DFT results

- amorphous 1:1:2 indium-gallium-zinc oxide, Zn atom (neighbours O at 1.93, 1.98, 2.00 and 2.02 Å; nearest metal In at 2.99 Å; 2.81 Å from the defect) at interstitial H (charge +1; as a hydroxyl; nearest metals Zn at 2.6 Å, In at 2.6 Å, In at 2.8 Å, Zn at 2.8 Å and Ga at 3.0 Å): r²SCAN (remark: not checked against measurements; a learned potential made the glass; without the cell's charged background, about 0.2 eV higher per unit of positive charge; with the core hole its sign may differ) initial-state Zn 1s core-level shift (CLS) from the mean Zn binding energy in the defect-free film 0.14 eV, Zn 1s binding energy shift in the initial-state approximation, relative to the same atom without the defect 0.39 eV
- amorphous-phase InGaZnO4, Zn atom (bonded to 4 O; 2.26 Å from the defect) at interstitial H (charge -1; as a hydroxyl; nearest metals Zn at 2.2 Å, Zn at 2.3 Å, Ga at 2.4 Å, In at 2.7 Å and In at 3.0 Å): r²SCAN (remark: not checked against measurements; a learned potential made the glass; it may ionize in a larger cell; metals trap two of the electrons, and in HSE06 such forms are almost never as stable as charge +1; includes a lasting rearrangement of the glass; without the cell's charged background, about 0.2 eV higher per unit of positive charge; with the core hole its sign may differ) initial-state Zn 1s core-level shift (CLS) from the mean Zn binding energy in the defect-free film -0.28 eV, Zn 1s binding energy shift in the initial-state approximation, relative to the same atom without the defect -0.30 eV
- amorphous 1:3:6 indium-gallium-zinc oxide, Zn atom (bonded to 4 O; 3.74 Å from the defect) at an O vacancy (charge 0; the missing O was bonded to 1 In, 2 Ga and 1 Zn; nearest metals Ga at 1.7 Å, Ga at 1.7 Å, Zn at 1.8 Å, In at 2.7 Å and Ga at 3.2 Å): r²SCAN (remark: not checked against measurements; a learned potential made the glass; with the core hole its sign may differ) initial-state Zn 1s core-level shift (CLS) from the mean Zn binding energy in the defect-free film -0.01 eV, Zn 1s binding energy shift in the initial-state approximation, relative to the same atom without the defect 0.01 eV
- amorphous In-Ga-Zn oxide (In:Ga:Zn = 1:3:2), Zn atom (bonded to 5 O; 2.90 Å from the defect) at an O vacancy holding one H (charge +1; as H on metal; the missing O was bonded to 1 In and 3 Ga; nearest metals Ga at 1.6 Å, Ga at 2.3 Å, In at 2.4 Å, Ga at 2.5 Å and Ga at 3.1 Å): r²SCAN (remark: not checked against measurements; a learned potential made the glass; without the cell's charged background, about 0.2 eV higher per unit of positive charge; with the core hole its sign may differ) initial-state Zn 1s core-level shift (CLS) from the mean Zn binding energy in the defect-free film 0.08 eV, Zn 1s binding energy shift in the initial-state approximation, relative to the same atom without the defect -0.07 eV
- amorphous 5:1:3 indium-gallium-zinc oxide, Zn atom (neighbours O at 1.91, 1.98, 1.98 and 1.99 Å; nearest metal In at 2.86 Å), defect-free, quenched sample 1: r²SCAN (remark: not checked against measurements; a learned potential made the glass) initial-state Zn 1s core-level shift (CLS) from the mean Zn binding energy in the defect-free film -0.33 eV
- amorphous 1:1:4 indium-gallium-zinc oxide, Zn atom (bonded to 4 O; to 5 O without the defect; 3.18 Å from the defect) at an O vacancy holding two H (charge 0; as two H on metals; the missing O was bonded to 2 Ga and 1 Zn; nearest metals Zn at 1.9 Å, Ga at 1.9 Å, Ga at 2.1 Å, Ga at 3.0 Å and Ga at 3.1 Å): r²SCAN (remark: not checked against measurements; a learned potential made the glass; includes a lasting rearrangement of the glass; with the core hole its sign may differ) initial-state Zn 1s core-level shift (CLS) from the mean Zn binding energy in the defect-free film -0.01 eV, Zn 1s binding energy shift in the initial-state approximation, relative to the same atom without the defect 0.44 eV
- amorphous In-Zn-O with In:Zn = 1:5, Zn atom (bonded to 5 O; 3.98 Å from the defect) at an O vacancy holding one H (charge +1; as H on metal; the missing O was bonded to 1 In and 4 Zn; nearest metals Zn at 1.8 Å, Zn at 2.2 Å, In at 2.2 Å, Zn at 2.6 Å and Zn at 2.7 Å): r²SCAN (remark: not checked against measurements; a learned potential made the glass; without the cell's charged background, about 0.2 eV higher per unit of positive charge; with the core hole its sign may differ) initial-state Zn 1s core-level shift (CLS) from the mean Zn binding energy in the defect-free film 0.20 eV, Zn 1s binding energy shift in the initial-state approximation, relative to the same atom without the defect 0.12 eV
- amorphous In-Zn-O with In:Zn = 1:1, Zn atom (bonded to 4 O; 3.47 Å from the defect) at interstitial H (charge -1; as a hydroxyl; nearest metals Zn at 2.4 Å, Zn at 2.6 Å, Zn at 2.7 Å, Zn at 2.7 Å and Zn at 2.9 Å): r²SCAN (remark: not checked against measurements; a learned potential made the glass; it may ionize in a larger cell; metals trap two of the electrons, and in HSE06 such forms are almost never as stable as charge +1; includes a lasting rearrangement of the glass; without the cell's charged background, about 0.2 eV higher per unit of positive charge; with the core hole its sign may differ) initial-state Zn 1s core-level shift (CLS) from the mean Zn binding energy in the defect-free film 0.00 eV, Zn 1s binding energy shift in the initial-state approximation, relative to the same atom without the defect -0.17 eV
- amorphous Ga-Zn oxide (Ga:Zn = 2:1), Zn atom (bonded to 5 O; 3.73 Å from the defect) at an O vacancy holding one H (charge -1; as H on metal; the missing O was bonded to 2 Ga and 1 Zn; nearest metals Ga at 1.3 Å, Ga at 2.0 Å, Zn at 2.1 Å, Ga at 3.1 Å and Ga at 3.3 Å): r²SCAN (remark: not checked against measurements; a learned potential made the glass; metals trap two of the electrons, and in HSE06 such forms are almost never as stable as charge +1; without the cell's charged background, about 0.2 eV higher per unit of positive charge; with the core hole its sign may differ) initial-state Zn 1s core-level shift (CLS) from the mean Zn binding energy in the defect-free film 0.38 eV, Zn 1s binding energy shift in the initial-state approximation, relative to the same atom without the defect 0.11 eV
- amorphous Ga-Zn oxide (Ga:Zn = 1:1), Zn atom (bonded to 4 O; 3.05 Å from the defect) at an O vacancy holding two H (charge +2; as one H on metal and a hydroxyl; the missing O was bonded to 2 Ga and 1 Zn; nearest metals Ga at 1.7 Å, Ga at 2.1 Å, Zn at 2.2 Å, Zn at 3.3 Å and Zn at 3.5 Å): r²SCAN (remark: not checked against measurements; a learned potential made the glass; without the cell's charged background, about 0.2 eV higher per unit of positive charge; with the core hole its sign may differ) initial-state Zn 1s core-level shift (CLS) from the mean Zn binding energy in the defect-free film 0.57 eV, Zn 1s binding energy shift in the initial-state approximation, relative to the same atom without the defect 0.09 eV
- amorphous 5:1:6 indium-gallium-zinc oxide, Zn atom (bonded to 4 O; 3.17 Å from the defect) at an O vacancy holding two H (charge +2; as one H on metal and a hydroxyl; the missing O was bonded to 2 In and 1 Ga; nearest metals Ga at 1.7 Å, In at 2.1 Å, Zn at 3.2 Å, In at 3.3 Å and Zn at 3.4 Å): r²SCAN (remark: not checked against measurements; a learned potential made the glass; without the cell's charged background, about 0.2 eV higher per unit of positive charge; with the core hole its sign may differ) initial-state Zn 1s core-level shift (CLS) from the mean Zn binding energy in the defect-free film 0.03 eV, Zn 1s binding energy shift in the initial-state approximation, relative to the same atom without the defect -0.20 eV
- amorphous In-Zn-O with In:Zn = 1:3, Zn atom (bonded to 4 O; 3.59 Å from the defect) at interstitial H (charge +1; as a hydroxyl; nearest metals Zn at 2.5 Å, Zn at 2.5 Å, Zn at 2.6 Å, Zn at 2.6 Å and Zn at 2.6 Å): r²SCAN (remark: not checked against measurements; a learned potential made the glass; includes a lasting rearrangement of the glass; without the cell's charged background, about 0.2 eV higher per unit of positive charge; with the core hole its sign may differ) initial-state Zn 1s core-level shift (CLS) from the mean Zn binding energy in the defect-free film -0.08 eV, Zn 1s binding energy shift in the initial-state approximation, relative to the same atom without the defect 0.06 eV
- amorphous Ga-Zn-O with Ga:Zn = 1:5, Zn atom (bonded to 3 O; to 4 O without the defect; 1.57 Å from the defect) at an O vacancy (charge 0; the missing O was bonded to 1 Ga and 3 Zn; nearest metals Zn at 1.3 Å, Zn at 1.6 Å, Zn at 1.8 Å, Ga at 2.3 Å and Zn at 3.3 Å): r²SCAN (remark: not checked against measurements; a learned potential made the glass; with the core hole its sign may differ) initial-state Zn 1s core-level shift (CLS) from the mean Zn binding energy in the defect-free film 0.61 eV, Zn 1s binding energy shift in the initial-state approximation, relative to the same atom without the defect 0.77 eV